At the hybrid DFT (HSE06) level, K<sub>2</sub>B<sub>4</sub>O<sub>7</sub> [P-1] shows a calculated minimum vertical gap between the valence and conduction bands of 6.69 eV.